Calculated properties

Compound  Symmetry  Case  Functional  Remark  Result
tetragonal IrO2  P4_2/mnm, tetragonal  one C atom captured by the Ir monovacancy, C next to 3 O, including the vacancy's formation, C taken from CH4 with release of H2, removed Ir referred to the pure element  RPBE on rescaled r2SCAN geometries  not checked against measurements  dissolution energy neglecting zero-point vibrations 3.22 eV; ΔE_sol (with r2SCAN ZPE correction) 2.75 eV
hexagonal VN  P-6m2, hexagonal  Mg_V, rich limits set by the pure elements or spontaneous vacancies, ignoring other compounds  optB86b-vdW on r2SCAN geometries  not checked against measurements; a structure wasn't relaxed in its final electronic state  solution energy of Mg under V-rich conditions, relative to bulk Mg 3.16 eV; solution energy of Mg under N-rich conditions, relative to bulk Mg 0.42 eV
an extra La atom in hydrogenated amorphous silicon carbonitride (SiCN:H) with 21% H  -  charge +2, Fermi level at mid-gap, mean over cells' lowest sites  DD-PBE0 on r2SCAN geometries  not checked against measurements; the glass is a bond-switching model; the guest binds to a flaw of the glass in some cells; the glass settled further in some cells; charge or spin leaves the guest in some cells  formation energy with μ_La set to the energy of an isolated La atom -5.77 eV
orthorhombic ZrSi2  Cmcm, orthorhombic  In_Si, the lowest of the inequivalent sites, rich limits set by the pure elements or spontaneous vacancies, ignoring other compounds  optB86b-vdW on r2SCAN geometries  not checked against measurements  solution energy of In under Zr-rich conditions, relative to bulk In -0.27 eV; solution energy of In under Si-rich conditions, relative to bulk In 0.74 eV
MoP  P-6m2  Ge on P's site  r2SCAN  not checked against measurements  solution energy of Ge relative to bulk Ge and bulk P 1.34 eV
an extra Al atom in amorphous GeSe  -  charge +3, Fermi level at mid-gap, mean over cells' lowest sites  r2SCAN+rVV10 on r2SCAN geometries  not checked against measurements; a learned potential made the glass  E_sol (ref. bulk Al) -0.18 eV; formation energy with μ_Al set to the energy of an isolated Al atom -3.91 eV
orthorhombic TiSi2  Fddd, orthorhombic  Re_Ti  PBEsol on r2SCAN geometries  not checked against measurements  solution energy of Re relative to bulk Re and bulk Ti 0.46 eV
Ni2Al3  P-3m1  K on Al's site, the lowest of the inequivalent sites  PBEsol on r2SCAN geometries  not checked against measurements  solution energy of K relative to bulk K and bulk Al 5.13 eV